Calculated properties

crystal	symmetry	theory	energy of mixing ΔE$_{mix}$ (reference states: CdSiPAs and CdGePAs, both in space group Cc) [meV per atom]
Cd2SiGeP2As2	P1	HSE06	0.082